Simulation summary

Compound & Space group & Case & Functional & Remark & Result & measured \\
\hline
tetragonal Ru$_2$PtNiAl$_4$ & P4mm & - & PBEsol & - & elastic stiffness constant C$_{33}$ 348.8 GPa; elastic stiffness constant C$_{44}$ 109.1 GPa; Hill-averaged Poisson ratio 0.293; longitudinal acoustic velocity (polycrystalline average) 6.082 km s⁻¹; polycrystalline transverse sound velocity 3.289 km s⁻¹; Debye temperature from elastic constants 463.7 K & - \\
orthorhombic BaCaSi & Pnma & (010) slab, slab thickness = 5.0 Å & HSE06 & - & electron affinity χ 2.11 eV & - \\
monoclinic In$_3$Ga$_3$P$_2$As$_4$ & Pm & - & PET-OMat-S (machine-learned potential) & - & cell volume per atom 25.6 Å³ per atom & - \\
Ruddlesden-Popper Rb$_3$Cd$_2$Cl$_7$ & - & (001) slab, slab thickness = 13.1 Å & r²SCAN & - & calculated band gap 3.20 eV & - \\
Pd8AuSn6 & R-3 & (11-20) surface, 7.8 Å film & PET-OMat-S (machine-learned potential) & - & specific surface energy 0.98 J/m2 & - \\
In$_2$AlGaS$_3$Se & - & sheet & PBEsol+D3 & doubtful & VBM depth below vacuum 6.14 eV & - \\
trigonal BaCaAu$_2$As$_2$ & P$\bar{3}$m1 & (11$\bar{2}$0) slab, slab thickness = 8.9 Å & HSE06 & - & VBM depth below vacuum 3.40 eV & - \\
monoclinic La$_2$Co$_2$Ge$_2$N & C2/m & (010) slab, slab thickness = 5.9 Å & LDA & - & DOS near E$_F$ (about ±0.2 eV) 0.933 states/eV per atom & - \\
rhombohedral MgAu$_4$CuAl$_2$ & R$\bar{3}$m & (10$\bar{1}$0) slab, slab thickness = 6.4 Å & HSE12 & - & calculated band gap 0.00 eV & - \\
monoclinic LaAlTa$_2$O$_8$ & P2 & - & PBEsol & - & cell volume per atom 12.0 Å³ per atom & - \\
monoclinic Li$_2$HgHF$_6$ & C2/m & (100) slab, slab thickness = 5.6 Å & r²SCAN & - & work function φ 8.00 eV & - \\
B2 FeSi & - & Si-site Bi (BiSi), 1-in-16 replacement & HISS & - & DOS near E$_F$ (about ±0.4 eV) 0.103 states/eV per atom & - \\
CaTi2N3 & Immm & - & PET-MAD-S 1.6 (machine-learned potential) & - & lowest zone-centre optic mode frequency (negative when imaginary) 138.0 cm-1 & - \\
tetragonal SrRuGe$_3$ & I4mm & (100) slab, slab thickness = 8.9 Å & HSE06 & - & DOS near E$_F$ (about ±0.2 eV) 0.525 states/eV per atom & - \\
orthorhombic BaCaZn$_2$Sn$_2$ & Imm2 & - & optB88-vdW & - & DOS near E$_F$ (about ±0.4 eV) 0.280 states/eV per atom & - \\
chalcopyrite CuAlSe$_2$ & - & - & HSE06 & - & calculated maximum gap around the Fermi energy 2.309 eV; calculated electronic gap between occupied and empty levels 2.309 eV & band gap 2.7 eV (chalcopyrite, direct) \\
Mg3Y3CuZnAl & P-6 & Sc substituting for Y, 1 in 9 & r²SCAN+SOC & doubtful: it includes the strain energy of another functional's geometry & substitution energy E$_{sub}$ 0.31 eV & - \\
monoclinic CoPt$_3$Ni$_2$ & C2/m & (100) slab, slab thickness = 6.5 Å & rev-vdW-DF2 & - & magnetic moment per atom 0.78 μ_B/atom & - \\
triclinic MgGaAlSe$_2$TeS & P1 & - & r²SCAN & - & harmonic mean of the directional hole effective masses 1.077 m_0; Voigt–Reuss–Hill shear modulus 20.57 GPa; VRH Young's modulus 52.21 GPa; ΔE$_{mix}$ vs. C2 MgGaAlSe$_2$Te$_2$ and C2 MgGaAlSe$_2$S$_2$ 9.622 meV/atom; Hill-averaged Poisson ratio 0.269; longitudinal acoustic velocity (polycrystalline average) 4.070 km s⁻¹ & - \\
monoclinic CrPO$_5$ & Cc & Cr-site Mo (MoCr), 1-in-4 replacement & r²SCAN+rVV10 & - & M$_{tot}$ per cell 4 μ_B; maximum site-projected spin moment 1.585 μ_B & - \\
monoclinic BS$_2$ & P2$_1$/c & S-site Te (TeS) (site 2 of 4), 6.25% Te substitution & rVV10 & - & calculated maximum gap around the Fermi energy 1.954 eV; calculated electronic gap between occupied and empty levels 1.954 eV & - \\
cubic LaYAl$_2$ & Fm$\bar{3}$m & neutral antisite Y on the La sublattice (YLa), relative to the pure elements, supercell of 32 atoms & r²SCAN & - & formation energy -0.02 eV & - \\
tetragonal TiAlN & I$\bar{4}$m2 & (100) slab, slab thickness = 4.2 Å & rMS-RPBEl & doubtful: it includes the strain energy of another functional's geometry & specific surface energy 1.06 J/m2 & - \\
cubic Nb$_6$MnRh & Pm$\bar{3}$ & - & r²SCAN & - & cell parameter a 5.110 Å & - \\
In2Ga4Te5Se & - & sheet & HSE12 & - & calculated maximum gap around the Fermi energy 2.444 eV; calculated electronic gap between occupied and empty levels 2.444 eV & - \\
monoclinic MgHf$_4$S$_8$ & C2/m & S-site Br (BrS) (site 2 of 3), 1-in-16 replacement & r²SCAN & - & cell parameter a 12.44 Å; length of lattice vector b 7.192 Å; cell parameter along the c axis 8.803 Å; mean distance between the dopant and its 3 nearest neighbours 2.777 Å; change in cell volume per atom 0.324 % & - \\
monoclinic Pt$_2$Ag & P2$_1$/m & (100) slab, slab thickness = 8.1 Å & HSE06 & doubtful: it includes the strain energy of another functional's geometry & specific surface energy 1.28 J/m2 & - \\
TiRh4Al5 & P4/mmm & - & HSE06 & - & calculated band gap 0.00 eV & - \\
triclinic AlZn$_5$SeTe$_5$ & P1 & two solute atoms near each other & HSE06 & doubtful: it includes the strain energy of another functional's geometry & pairwise interaction energy ΔE$_{int}$ (positive = repulsive) -1.352 eV & - \\
rhombohedral CaPS$_3$ & R$\bar{3}$ & sheet, 1-layer slab & r²SCAN+D4 & - & calculated direct band gap 3.236 eV & - \\
monoclinic USb$_2$O$_6$ & C2/m & - & HSE06+D3(BJ) & - & calculated direct band gap 2.621 eV & - \\
tetragonal Sr$_2$Mg$_4$Sn$_3$Bi & P$\bar{4}$m2 & neutral Sn vacancy (VSn) (5-fold site), cell size N$_{atoms}$ = 30 & PBEsol & doubtful & DOS near E$_F$ (about ±0.4 eV) 0.314 states/eV per atom & - \\